Task: estimate the r²SCAN result for ZnInGaO4 in R3m (ordered model).
Answer: In self-force constant along the softest principal axis 10.3 eV/Å²